DFT results

Task: estimate the r²SCAN result for Na2AgPaS4 (P2/m).
Answer: shortest Pa–S distance 2.57 angstrom, shortest Ag–S distance 2.70 angstrom and shortest Na–S distance 2.79 angstrom

Q: What does r²SCAN give for Mn2Ni9Al (P4/mmm)?
A: The shortest Ni–Al distance is 2.49 angstrom, the minimum Ni–Ni interatomic distance is 2.49 angstrom and the shortest Mn–Ni distance is 2.51 angstrom.

Q: What does r2SCAN+U+rVV10 give for MoBr2Cl (Pmmn)?
A: The shortest Mo–Cl distance is 2.48 angstrom and the shortest Mo–Br distance is 2.61 angstrom.

Q: What does r²SCAN give for SrLa3Au4 (P4/mmm)?
A: The shortest La–Au distance is 3.23 angstrom and the shortest Sr–Au distance is 3.32 angstrom.

Task: estimate the r2SCAN+rVV10 result for CsK3Zn4Cl12 (R32).
Answer: shortest Zn–Cl distance 2.17 angstrom, shortest K–Cl distance 3.03 angstrom and shortest Cs–Cl distance 3.53 angstrom

Q: What does r2SCAN+rVV10 give for C10H6Cd2O10 (C2/c)?
A: The shortest H–O distance is 0.98 angstrom, the shortest H–C distance is 1.08 angstrom, the shortest C–O distance is 1.26 angstrom, the minimum C–C interatomic distance is 1.38 angstrom and the shortest Cd–O distance is 2.26 angstrom.

Task: estimate the r2SCAN+rVV10 result for YPo (Fm-3m).
Answer: shortest Y–Po distance 3.15 angstrom

Q: What does r²SCAN give for Rb3AgGe4 (Pmmn)?
A: The minimum Ge–Ge interatomic distance is 2.54 angstrom, the shortest Ag–Ge distance is 2.65 angstrom and the shortest Rb–Ag distance is 3.41 angstrom.

Q: What does r²SCAN give for Sc4SnC2S (P-6m2)?
A: The shortest Sc–C distance is 2.30 angstrom, the shortest Sc–S distance is 2.64 angstrom and the shortest Sc–Sn distance is 3.17 angstrom.

Q: What does r²SCAN give for MgNi6As4 (P-6m2)?
A: The shortest Ni–As distance is 2.29 angstrom and the shortest Mg–As distance is 2.81 angstrom.

Task: estimate the r²SCAN result for La2CuAg3 (Fmmm).
Answer: shortest Cu–Ag distance 2.62 angstrom and shortest La–Ag distance 3.26 angstrom

Task: estimate the r²SCAN result for CuMnS2 (P-4m2).
Answer: shortest Cu–S distance 2.27 angstrom and shortest Mn–S distance 2.34 angstrom

Q: What does r²SCAN give for RbRu2(P2O7)2 (P-1)?
A: The shortest P–O distance is 1.50 angstrom, the shortest Ru–O distance is 1.97 angstrom and the shortest Rb–O distance is 2.63 angstrom.

Q: What does r²SCAN give for Zn2(SeO4)(TeO3) (P21)?
A: The shortest Se–O distance is 1.64 angstrom, the shortest Te–O distance is 1.88 angstrom and the shortest Zn–O distance is 1.92 angstrom.

Q: What does r²SCAN give for Ti3Ni3GeSi2 (P-62m)?
A: The shortest Ni–Si distance is 2.31 angstrom, the shortest Ni–Ge distance is 2.42 angstrom and the shortest Ti–Si distance is 2.59 angstrom.

Q: What does r2SCAN+U give for CoTaWO6 (P42nm)?
A: The shortest W–O distance is 1.91 angstrom, the shortest Ta–O distance is 1.96 angstrom and the shortest Co–O distance is 2.03 angstrom.

Q: What does r²SCAN give for Fe4Al3Si (P4/mmm)?
A: The shortest Fe–Si distance is 2.35 angstrom and the shortest Fe–Al distance is 2.43 angstrom.

Q: What does r²SCAN give for Co2PdAl3 (P4/mmm)?
A: The shortest Co–Al distance is 2.46 angstrom and the shortest Pd–Al distance is 2.63 angstrom.

Q: What does r²SCAN give for MnPd3Zn4 (P4/mmm)?
A: The shortest Pd–Zn distance is 2.61 angstrom and the shortest Mn–Zn distance is 2.66 angstrom.

Q: What does r²SCAN give for YCu (Cmcm)?
A: The minimum Cu–Cu interatomic distance is 2.66 angstrom and the shortest Y–Cu distance is 2.85 angstrom.

Q: What does r²SCAN give for Ti5TaN6 (C2/m)?
A: The shortest Ti–N distance is 2.10 angstrom and the shortest Ta–N distance is 2.15 angstrom.

Task: estimate the r²SCAN result for NiRh2Pt (I-4m2).
Answer: shortest Ni–Pt distance 2.67 angstrom, shortest Ni–Rh distance 2.67 angstrom and minimum Rh–Rh interatomic distance 2.67 angstrom

Q: What does r²SCAN give for Na2SrLaF8 (I-4m2)?
A: The shortest La–F distance is 2.41 angstrom, the shortest Na–F distance is 2.45 angstrom and the shortest Sr–F distance is 2.48 angstrom.

Task: estimate the r²SCAN result for YMnRuC2 (I-4m2).
Answer: shortest Mn–C distance 2.07 angstrom, shortest Ru–C distance 2.07 angstrom and shortest Y–C distance 2.90 angstrom